## ZnGaInO$_{4}$ in P2/m, monoclinic, F interstitial, Ga and Zn ordered in rows, charge +2, spin 3/2, about Cs symmetry, nucleus: Ga with 5 O at 1.89 to 2.10 Å, 1.9 Å from the atom with the most spin
DD-PBE0 on HSE06 geometries results
e²qQ/h for ⁶⁹Ga: 10.9 MHz
Voronoi spin population of the atom: -0.013 electrons

## one In atom on free-standing graphene with a six-atom hole (one ring) whose 6 rim atoms each carry one H, where it lands
r²SCAN+rVV10 results
remark: this method missed its lab check
magnitude of z relative to the sheet midplane: 2.27 Å

## hydrogen-passivated germanium (111) surface, reaction PH3(g) + H* → PH2* + H2(g) (exchange with a surface group; the two bonds swap partners) at a surface Ge atom, 1.25 nm² cell
HSE06-D3(BJ)//r²SCAN+rVV10 results
remark: not checked against measurements
ΔE$_{ads}$ before reaction (negative if bound): -0.22 eV
net reaction energy including product desorption, from separated reactants to separated products: -0.42 eV
ΔE$_{rxn}$ from the separated reactants to the adsorbed products, prior to desorption: -0.48 eV
product desorption energy: 0.06 eV

## clean Si(111)-2×2 with adatoms, reaction BCl3(g) → BCl2* + Cl* (dissociative adsorption; BCl2 goes to the Si rest atom and Cl to the Si adatom) at an adatom and the nearest rest atom (bare Si and bare Si), 1.54 nm² cell
transition-state theory on RPBE//r²SCAN+rVV10 results
remark: r2SCAN+rVV10 missed its lab check on barriers
base-10 log of the elementary-step rate constant, in s⁻¹, from the adsorbed initial state at 400 °C: 11.3
base-10 log of the elementary-step rate constant, in s⁻¹, from the adsorbed initial state at 600 °C: 11.6
base-10 log of the elementary-step rate constant, in s⁻¹, from the adsorbed initial state at 800 °C: 11.8
base-10 log of the elementary-step rate constant, in s⁻¹, from the adsorbed initial state at 1000 °C: 11.9

## W(CH$_{2}$)* on W(110)
rev-vdW-DF2 results
net adsorbate charge (Bader partitioning of the electron density): -0.76 e
work function change upon adsorption at one adsorbate per 1.14 nm²: -0.58 eV
highest harmonic wavenumber of the adsorbate: 2922 cm^-1

## reactant complex of the gas-phase protolysis MoOCl4 + (CH3)2NNH2 → MoO(CH3N(CH3)NH)Cl3 + HCl, singlet
ωB97X-D3(BJ) results
hydrogen–chlorine distance for the bond that the reaction forms: 2.45 Å
Mayer bond order of the H–Cl bond formed in the reaction: 0.04

## aqueous [GaF(OH)(H2O)4]⁺, octahedral, singlet
B3LYP-D4/C-PCM with no outer waters results
d(Ga–F): 1.844 Å
length of the Ga–O(H) bond: 1.853 Å
shortest Ga–O$_{w}$ bond distance: 2.068 Å
maximum Ga–O(water) bond length: 2.090 Å

## heavily Cd-doped GaN (P6₃mc) at a doping level of 9.2×10²⁰ cm⁻³ (2.08% of Ga replaced), periodic array of neutral dopants, at the undoped r2SCAN lattice, no spin-orbit coupling
r²SCAN results
remark: the same calculation in HSE06 missed its lab check; the mass is rough, as the band is strongly mixed
optical effective mass of the valence-band holes: 2.01 m₀
unscreened plasma energy ħω_p: 0.793 eV

## isolated neutral Ni–Hg diatomic system, lowest electronic state found, positive if the Hg end is positive
scalar-relativistic r²SCAN results
μ at 1.4 Å separation: 0.09 D
μ at 1.5 Å separation: -0.20 D
μ at 1.6 Å separation: -0.13 D
μ at 1.8 Å separation: 0.44 D
μ at 2 Å separation: 0.53 D
μ at 2.2 Å separation: 0.59 D

## the aqueous cleavage of the Si-Ge bond of SiH2(GeH3)-GeH3 (a cluster model of SiGe) by two HF, 3 further explicit waters, etchant at 1 mol/L, its parts already together, direct path with no adduct
r²SCAN-D4/SMD//B3LYP-D4 results
remark: this method missed its lab check; ωB97M-V's barriers for Ge and SiGe are far above those from measured etch rates
maximum Gibbs energy rise from the reactants or any minimum to a later transition state at 25 °C: 106.8 kJ mol⁻¹
base-10 logarithm of the per-bond Eyring rate in s⁻¹ at 25 °C and a pre-associated etchant concentration of 1 mol L⁻¹: -5.9

## gas-phase ion-pair formation e⁻ + nPrSH → CH3CH2CHSH⁺ + H⁻ + e⁻, parent molecule: 1-propanethiol
ωB97M-V//ωB97X-D3(BJ) results
remark: not checked against measurements
thermochemical threshold at 0 K: 9.89 eV

## β-Si3N4 in P63/m, Ge on N's site, charge +3, on the N site with 3 Si at 1.73 to 1.74 Å
r²SCAN results
remark: such values missed their lab check
initial-state N 1s core-level binding-energy shift relative to the perfect crystal, averaged over 2 atoms 2.4 Å from the defect center: 2.86 eV
initial-state N 1s core-level binding-energy shift relative to the perfect crystal, averaged over 2 atoms 2.7 Å from the defect center: 1.61 eV
initial-state N 1s core-level binding-energy shift relative to the perfect crystal, averaged over 2 atoms 3.0 Å from the defect center: 1.51 eV
initial-state N 1s core-level binding energy shift relative to the pristine crystal for an atom 3.2 Å from the defect center: 2.22 eV
initial-state N 1s core-level binding energy shift relative to the pristine crystal for an atom 3.3 Å from the defect center: 1.84 eV
initial-state N 1s core-level binding energy shift relative to the pristine crystal for an atom 3.5 Å from the defect center: 1.29 eV

## α-Al$_{2}$O$_{3}$ in R$\bar{3}$c, rhombohedral, Al vacancy, net spin 3 μB at charge +2 and 2 μB at charge +1
HISS results
remark: the same atoms are lower as another defect; this method missed its lab check
(2+/+) thermodynamic transition level above the valence band edge: 1.23 eV
(2+/+) thermodynamic transition level below the conduction band edge: 8.22 eV

## the gas-phase reaction SiCl(CH3)3 + SiF(OSiH3)3 → SiF(CH3)3 + SiCl(OSiH3)3, second reactant: a molecular model of a fluoride; surface modeled: silica
transition-state theory with Eckart tunneling on PW6B95-D3(BJ)//ωB97X-D3(BJ) results
remark: not checked against measurements
log10 k$_{HPL}$ at 100 °C (k in cm³/molecule/s): -36.7
log10 k$_{HPL}$ at 200 °C (k in cm³/molecule/s): -32.3
log10 k$_{HPL}$ at 300 °C (k in cm³/molecule/s): -29.4
log10 k$_{HPL}$ at 400 °C (k in cm³/molecule/s): -27.3

## CCCCC* dissociation into CCCC* and C* on the Al/Sc-terminated Al$_{3}$Sc(111) surface
harmonic transition-state theory on RPBE//rev-vdW-DF2 results
log10 of the forward rate constant in s⁻¹ at 200 °C: -3.9
log10 of the forward rate constant in s⁻¹ at 300 °C: -0.9
log10 of the forward rate constant in s⁻¹ at 400 °C: 1.2

## clean (0001) surface of ruthenium, reaction MoF6 → MoF5* + F*, 1.01 nm² cell, gas at 10 Pa
transition-state theory on r²SCAN+rVV10 results
remark: this method missed its lab check on sticking probabilities
Arrhenius activation energy of the reaction from the adsorbed state at 250 °C: 0.05 eV
log10 A (s⁻¹), reaction from the adsorbed state, 250 °C: 12.7
log k (base 10, k in s⁻¹) for the surface reaction from the adsorbed state at 250 °C: 12.3
log10(k_−1/s⁻¹) for the reverse step at 250 °C: 6.3
lg of the reactive collision probability at the surface at 250 °C: 0.0

## amorphous phase of Zr$_{2}$Al$_{2}$O$_{7}$, one He atom, at one cell's lowest site, centred 2.54 Å from the nearest atom of the undisturbed glass, closest contact He to O 2.57 Å
PBE0-D3(BJ) on r²SCAN+rVV10 geometries results
remark: not checked against measurements; a learned potential made the glass
dissolution energy (referenced to the free gas, negative if favorable): 0.16 eV

## 4H-SiC, Ni substitutional on Si, 4H polytype, hexagonal (h) Si site, charge -1, 3 unpaired electrons, no free-carrier scattering, 1e20 defects/cm³, averaged over directions
HSE06 (partly with r²SCAN force constants) + T-matrix and Boltzmann transport results
remark: the same calculation in r2SCAN missed its lab check on dopants that give free carriers; the defect's scattering is probably a little low; leaves out scattering by the defect's spin or reorientation; from a small supercell, whose images affect the defect strongly
relative reduction in κ$_{ph}$ (300 K): 50 %
defect-induced thermal resistivity at room temperature: 2.1 m K/kW

## Σ5 (001) twist grain boundary in C11b MoSi2
RPBE results
remark: not checked against measurements
GB energy: 2.146 J m⁻²

## methylated amorphous SiO2 (a model of SiOCH), with 2.8 Si-CH3 and 1.4 OH per nm², carrying the product of O-H* + Ru(PhEt)(Et-chd) → O-Ru(PhEt)(Et-chd·H)*, H2 adsorbed, 1.45 nm² cell
r²SCAN+rVV10 results
remark: one patch of a glass that a learned potential made; the slab may have a lower form
min. d(H···H) between adsorbate and surface: 2.46 Å
Bader net charge of the adsorbate: 0.00 e

## amorphous In-Ga-O with In:Ga = 1:1, O atom (bonded to 1 In and 2 Ga at 1.82 to 2.15 Å), defect-free, quenched sample 4
r²SCAN with semicore states results
remark: such values missed their lab check; a learned potential made the glass
oxygen-17 quadrupolar coupling C_Q: 5.36 MHz

## unsupported defect-free hexagonal BL SiO$_{2}$ carrying a single chlorine atom
RPBE-D3(0) on r²SCAN+rVV10 geometries results
remark: r2SCAN+rVV10 missed the one such barrier measured; the atom probably desorbs more easily than it passes; partly strain, at r2SCAN+rVV10's lattice constant
energy barrier for passing through the sheet from the landing site: 0.95 eV
barrier to pass through the sheet from its deepest site: 0.93 eV

## W_Rh at the Σ3 (111)[1$\bar{1}$0] STGB in CsCl-type RhAl, one solute atom per 0.61 nm²
r²SCAN results
remark: not checked against measurements
solute segregation energy to the energetically preferred site from a substitutional site in bulk RhAl (negative if bound): -0.85 eV

## amorphous oxide with a metal composition of In:Ga:Zn = 5:1:6, Zn atom (with a share of the trapped electrons; neighbours O at 1.93, 2.00 and 2.07 Å; nearest metal In at 2.54 Å; 1.54 Å from the defect) at an O vacancy (charge 0; the missing O was bonded to 1 In and 3 Zn; nearest metals In at 1.5 Å, Zn at 1.5 Å, Zn at 2.4 Å, Zn at 2.9 Å and In at 3.5 Å)
LAK on r²SCAN geometries results
remark: such values missed their lab check; a learned potential made the glass; it may ionize in a larger cell
⁶⁷Zn quadrupole coupling constant (C_Q): 20.4 MHz
asymmetry parameter η of the electric field gradient tensor: 0.25